With PET-OMAD-S (machine-learned potential), we obtain for tetragonal CsInS₂ [I4̄m2, tetragonal] an atomic volume of 28.4 Å^3/atom.